formula, space group, case, functional, remark, result
Sc in place of one Si atom 5.4 Å below the Sc-terminated ScSi(010) surface, -, axes c < a < b, rev-vdW-DF2, "run without spin, though it may be magnetic", height of Sc above the clean surface's top atoms -5.11 Å; displacement of Sc from the lattice site 0.28 Å; distance from Sc to the nearest Si 2.62 Å; distance from Sc to the nearest Sc 2.80 Å; Bader charge of Sc 0.33 e; largest displacement of a host atom 0.31 Å
CHOH adsorbed on Ru(0001) precovered with 9.8 O per nm², -, 1.02 nm² cell, RPBE//rev-vdW-DF2, the same calculation in rev-vdW-DF2 missed its lab check on clean surfaces, "formation energy (against CH4(g), H2O(g) and H2(g)) 2.12 eV"
single Fe adatom on the Pt(100) surface, -, -, r²SCAN+rVV10, -, distance to the nearest Pt atom (at the easiest hop's saddle) 2.30 Å; height above the clean surface's outermost atom (at the easiest hop's saddle) 1.76 Å; Bader charge (at the easiest hop's saddle) 0.80 e; magnitude of its Hirshfeld spin moment (at the easiest hop's saddle) 3.78 μB
beta-Ga2O3, C2/m, "P_O defect, charge -1, at a 3-fold site of O, Cs symmetry, atom: the defect's P, with 5 Ga as neighbours", r²SCAN, -, "on-site force constant (stiffest axis, with all other atoms held) 25.8 eV/Å²; on-site force constant (middle axis, with all other atoms held) 15.8 eV/Å²; on-site force constant (softest axis, with all other atoms held) 14.0 eV/Å²"
surface reaction CH2C_ads → CH2_ads + C_ads at the Al-terminated (100) surface of NiAl, -, -, harmonic transition-state theory on optB88-vdW//rev-vdW-DF2, the same calculation in rev-vdW-DF2 missed its lab check on barriers, "log10 of the forward rate constant in s⁻¹ (200 °C) -1.0; log10 of the forward rate constant in s⁻¹ (300 °C) 1.5; log10 of the forward rate constant in s⁻¹ (400 °C) 3.2; log10 of the backward rate constant in s⁻¹ (300 °C, per site at unit coverages) -6.9"
N-on-O substitution near the SiO2/polar GaN interfaces, -, "1.3 Å into the amorphous SiO2 from interface 1, the Ga face, (0001), of GaN against SiO2, at a site bonded to 1 Ga + 1 Si", HSE, one site in one model; shallow levels aren't counted; includes a wider rearrangement of the stack, stable charge with the Fermi level at the VBM of GaN 3 e; stable charge with the Fermi level at the CBM of GaN -1 e
clean amorphous HfO2 after replacing O with 2 Cl at 0.8 nm⁻², -, "recoil ejection of HfCl from the surface, kick along the outward normal to the group HfCl as a whole with ligands that it shared with its neighbours, which has 5 Hf-O and 1 Cl-Hf bonds to the surface and whose Hf lies 1.50 Å below the highest atom, 1.19 nm² cell at 0 K, one trajectory after a recoil of 20.46 eV", r²SCAN molecular dynamics, a learned potential made the glass, angle of its flight from the normal (as the HfClO2 comes clear) 34 degrees; kinetic energy of its lateral motion (as the HfClO2 comes clear) 0.74 eV; kinetic energy of its rotation and vibration (as the HfClO2 comes clear) 1.42 eV; kinetic energy of the slab (as the HfClO2 comes clear) 1.99 eV; largest displacement in the slab (as the HfClO2 comes clear) 0.89 Å
As vacancy near the As-terminated In0.5Ga0.5As(001)/Al2O3 interface, -, "6.8 Å into the In0.5Ga0.5As from interface 1, the upper As-terminated (001) face of In0.5Ga0.5As against Al2O3, at a site bonded to 2 Ga + 2 In", HSE, one site in one model; one charge is only metastable; this method missed its lab check; includes rebonding, mass-weighted displacement ΔQ between the charge states (+1/-1) 11.9 amu^½ Å
amorphous InGa3Zn2O8 capped with amorphous HfO2, -, Hf atom (bonded to 7 O at 2.00 to 2.44 Å; 3.0 Å from the defect's centre; 3.1 Å into the amorphous HfO2 from the interface) at an O vacancy (charge +2; 1.1 Å into the amorphous HfO2 from the interface) in a stack, HSE, one small model of the interface; includes a wider rearrangement of the stack, intrinsic-atomic-orbital (IAO) charge of Hf (ground state) 1.54 e
"MgZnO2, Pmc2₁ phase, with 12.5% of Zn replaced by Mo (2.6 × 10^21 cm^-3)", -, "ordered alloy, periodic array of neutral dopants, at the undoped r2SCAN lattice, site symmetry m, no spin-orbit coupling", HSE06 on r²SCAN geometries, "not checked against measurements; the host is distorted throughout the cell; another form is close in energy, and other methods may prefer it; the valence band edge is ill-defined", calculated mean energy of the lowest majority-spin impurity band in the gap (above the valence band edge) 1.95 eV; calculated bottom of the lowest majority-spin impurity band in the gap (above the valence band edge) 1.69 eV; calculated top of the lowest majority-spin impurity band in the gap (above the valence band edge) 2.02 eV; filling of the lowest majority-spin impurity band in the gap 100 %; share on Mo of the lowest majority-spin impurity band in the gap 68 %; share on Mo's neighbors of the lowest majority-spin impurity band in the gap 16 %
bare W(110) slab, -, "one impact of a neutral 5 eV Cl atom, incident along the normal, on a line that passes 0.87 Å from W at the top and 0.84 Å from W 2.1 Å below the top, slab at 0 K, depths below the host's highest atom, negative above it", r²SCAN molecular dynamics, "the total energy wasn't well conserved; one trajectory, not a mean", gain in potential energy (at 57.5 fs) -3.23 eV; gain in potential energy (at 68.4 fs) -2.69 eV; gain in potential energy (at 193.3 fs) -2.31 eV; gain in potential energy (at 318.4 fs) -0.60 eV; gain in potential energy (at 466.5 fs) 0.37 eV; gain in potential energy (at 699.8 fs) 0.45 eV
surface reaction CH2CH(ads) + O(ads) → C2H2(ads) + OH(ads) on Rh(100), -, -, r²SCAN+rVV10//rev-vdW-DF2, "the same calculation in rev-vdW-DF2 missed its lab check; a lower path, on which other bonds change too, may exist", activation barrier from the separately adsorbed reactants 1.24 eV
Al diffusion along the coincidence interface of Cu(111) with N-terminated wurtzite AlN(000-1), -, "matched at 13:9 surface cells, rotated by 13.9°, AlN strained by -2.2% and -2.2%", RPBE, the same calculation in r2SCAN missed its lab check; an idealized interface; the cell's two interfaces act on each other across the thin layer, energy of the substitutional Al above the most stable state of Al there 0.09 eV; energy of the pair of substitutional Al and a vacancy on Cu sites above the most stable state of Al there 0.00 eV; energy of the Al interstitial or interstitialcy above the most stable state of Al there 0.35 eV
"Si(110), with one H on each top Si atom", -, "etch step (*Si)(*SiH)SiI2 → the surface without it + SiI2(g) (SiI2 leaving; once the site has reacted with 1 HI), 1.25 nm² cell", HSE06-D3(BJ)//r²SCAN+rVV10 with a ωB97M-V cluster correction, r2SCAN+rVV10 missed its lab check on desorption, reaction energy (to the separated products) 1.10 eV; desorption energy of the gaseous product 0.68 eV
F on N's site with added H near the interface of Al2O3 on GaN(0001), -, "0.4 Å into the GaN from interface 1, the Ga face, (0001), of GaN against Al2O3", HSE, one site in one model, "net spin moment (charge state 0) 1 μB; largest Hirshfeld spin of one atom, on Ga (charge state 0) 0.34 μB"
reaction dmap* → CH3CHCH2N(CH3)CH3* + O* on Al/Cu-terminated θ-CuAl2(101), -, dmap: 1-dimethylamino-2-propoxide, harmonic transition-state theory on RPBE//rev-vdW-DF2, "the barrier may be too low, as DFT didn't follow the whole path", "log10 of the forward rate constant in s⁻¹ (200 °C) 1.9; log10 of the forward rate constant in s⁻¹ (300 °C) 3.9; log10 of the forward rate constant in s⁻¹ (400 °C) 5.3; log10 of the backward rate constant in s⁻¹ (300 °C, per site at unit coverages) -0.2"
a-InGaO (In:Ga = 1:2), -, "O atom (bonded to 3 Ga at 1.83 to 1.94 Å), defect-free, quenched sample 6", r²SCAN, such values missed their lab check; a learned potential made the glass, quadrupole coupling C_Q of ¹⁷O 6.41 MHz; field-gradient asymmetry η 0.41
vapor-phase conversion of PtF6 and SiH2I2 into PtF5I and SiH2FI by exchange of ligands, -, -, ωB97M-V//ωB97X-D3(BJ), not checked against measurements; strong spin-orbit coupling is left out, reaction enthalpy at 298 K -275.5 kJ/mol; Gibbs energy of reaction at 100 °C and 1 bar -285.6 kJ/mol; Gibbs energy of reaction at 200 °C and 1 bar -288.1 kJ/mol; Gibbs energy of reaction at 300 °C and 1 bar -290.6 kJ/mol; Gibbs energy of reaction at 400 °C and 1 bar -293.0 kJ/mol
amorphous Ga-Zn oxide (Ga:Zn = 1:1), -, "Zn atom (bonded to 4 O; 3.66 Å from the defect) at an O vacancy (charge 0; the missing O was bonded to 2 Ga and 1 Zn; nearest metals Ga at 1.2 Å, Ga at 1.6 Å, Zn at 2.1 Å, Zn at 2.8 Å and Ga at 3.2 Å)", r²SCAN, not checked against measurements; a learned potential made the glass; with the core hole its sign may differ, initial-state Zn 1s binding-energy shift (relative to its element's mean in the defect-free film) -0.03 eV; initial-state Zn 1s binding-energy shift (relative to the same atom without the defect) 0.00 eV
aqueous-phase attack of the H2PO4⁻ ion that cleaves the Si–N bond of Si(NH2)(OH)2-NHSiH3 (a cluster representing silicon nitride), -, "3 further explicit waters, etchant at 1 mol/L, associative path", ωB97M-V/C-PCM//B3LYP-D4, this method missed its lab check, "Gibbs energy of the reactant complex relative to the separated reactants (25 °C) 6.1 kJ/mol; Gibbs energy of the first transition state relative to the separated reactants (Si-O forms, 25 °C) 24.3 kJ/mol; Gibbs energy of the first intermediate relative to the separated reactants (adduct, 25 °C) -28.7 kJ/mol; Gibbs energy of the second transition state relative to the separated reactants (H transfer, 25 °C) 13.6 kJ/mol; Gibbs energy of the second intermediate relative to the separated reactants (adduct, 25 °C) 6.9 kJ/mol; Gibbs energy of the third transition state relative to the separated reactants (Si-N breaks, 25 °C) 17.5 kJ/mol"
unsupported (0001) nanosheet of 7 cation layers taken from the wurtzite polymorph of ZnO (P6_3mc), -, "2×2 cell, with 2 × (OH⁻ added on the positive face and H⁺ added on the negative face), doped with 1 Be for Zn per 36 Å² cell, dopants in the outermost cation layer at the polarization's positive face", r²SCAN on r²SCAN+rVV10 geometries, not checked against measurements, solution energy (taking up wurtzite BeO and giving off wurtzite ZnO) 0.496 eV per Be
anatase TiO2, I4_1/amd, "Y_Ti-Y_Ti pair, charge -1, spin 1/2, about C1 symmetry, nucleus: Y with 6 O at 2.09 to 2.37 Å, part of the defect, 2.37 Å from the atom with the most spin", HSE, the isotropic part lacks core polarization, isotropic ⁸⁹Y hyperfine coupling a 4.12 MHz; axial ⁸⁹Y hyperfine coupling b (A∥ = a + 2b) -0.40 MHz
pre-reaction complex of the gas-phase protolysis SiH2I2 + HN(CH3)2 → SiHI2N(CH3)2 + H2, -, singlet, PW6B95-D3(BJ)//ωB97X-D3(BJ), not checked against measurements, enthalpy at 298 K relative to the separated reactants -32.9 kJ/mol
a-InZnO (In:Zn = 5:1), -, "O atom (bonded to 4 In; 3.07 Å from the defect) at an O vacancy (charge +2; the missing O was bonded to 3 In; nearest metals In at 2.1 Å, In at 2.1 Å, In at 2.7 Å, Zn at 3.0 Å and In at 3.8 Å)", HSE06 on r²SCAN geometries, such values missed their lab check; a learned potential made the glass, quadrupole coupling C_Q of ¹⁷O -2.58 MHz
tetragonal (P42/nmc) Hf0.5Zr0.5O2 with Sr on 3.12% of the cation sites and compensating vacancies on 1.56% of the O sites, -, "clamped to the polar phase's (111) plane at +2% biaxial strain, in its own lowest orientation, one quasi-random Zr16Hf15SrO63 cell", r²SCAN+rVV10, "this method missed its lab check; the tetragonal cell is distorted, and is tetragonal only on average", energy relative to the polar Pca21 film 20.8 meV per formula unit
reaction Si2H6* → 2 SiH3* on Ni/Si-terminated NiSi(111) precovered with 0.6 iPr-dad per nm², -, "1.54 nm² cell, iPr-dad: 1,4-diisopropyl-1,4-diazabutadiene", harmonic transition-state theory on rev-vdW-DF2, this method missed its lab check on clean surfaces' barriers, "log10 of the backward rate constant in s⁻¹ (300 °C, per site at unit coverages) -5.0; log10 of the reaction probability per collision from the gas (300 °C, if the layer doesn't block it) -3.8"
wurtzite AlN, -, "Co_i defect, charge +1, 2 unpaired electrons, no free-carrier scattering, 1e20 defects/cm³, 300 K, relaxation-time approximation", PBEsol (partly with r²SCAN force constants) + T-matrix and Boltzmann transport, the same calculation in r2SCAN missed its lab check on dopants that give free carriers; the defect's scattering is probably a little low; leaves out scattering by the defect's spin or reorientation, phonon frequency (below which 50% of the heat is carried) 3.4 THz; phonon mean free path (below which 50% of the heat is carried) 260 nm
a-GaZnO (Ga:Zn = 2:1), -, "Ga atom (bonded to 4 O at 1.80 to 1.99 Å), defect-free, quenched sample 8", r²SCAN, such values missed their lab check; a learned potential made the glass, quadrupole coupling C_Q of ⁷¹Ga 24.0 MHz; field-gradient asymmetry η 0.79
glassy As2Se3, -, "one H2O molecule, at one cell's lowest site, centred 3.11 Å from the nearest atom of the undisturbed glass, closest contact H to Se 2.57 Å", PBE0-D3(BJ) on r²SCAN+rVV10 geometries, not checked against measurements; a learned potential made the glass, "solution energy (from the free gas, negative if bound) -0.60 eV"
HfO2 in the polar orthorhombic Pca2_1 structure with Ca replacing 3.12% of the cations and O vacancies on 1.56% (compensating) and 3.12% (uncompensated) of the O sites, -, "stress-free, one quasi-random Hf31CaO61 cell, single domain, axis 1 the long one and 3 along the polarization as counted from fluorite", HSE, not checked against measurements, elastic constant C44 91 GPa; elastic constant C55 80 GPa; elastic constant C66 119 GPa
bilayer of HfSSe (S-Hf-Se from the bottom) on HfS2 in AbC BaC stacking, -, "sites lettered from the bottom, anions in capitals, strained to a common lattice", rev-vdW-DF2 with spin-orbit coupling, not checked against measurements, calculated band gap 0.35 eV
third intermediate in the aqueous cleavage of the Si-N bond of Si(NHSiH3)(NH2)2-NHSiH3 (a cluster model of silicon nitride) by OH⁻ with N(CH3)4⁺, -, "3 further explicit waters, etchant at 1 mol/L, its parts already together, associative path; at this point: adduct", B3LYP-D4/C-PCM, -, Si-N distance (bond to the leaving group) 2.196 Å; Si-O distance (new bond) 1.736 Å; angle between the new bond and the bond to the leaving group 176 degrees